According to HSE06 on r2SCAN geometries, a Zn atom (bonded to 5 O at 1.95 to 2.14 Å) in non-crystalline InGaZnO4 formed by cooling at 270 kelvin per picosecond (sample 7, generated by quenching, no defect introduced) (remark: such values missed their lab check; a learned potential made the glass) has a ⁶⁷Zn quadrupolar coupling constant C_Q of -6.6 MHz.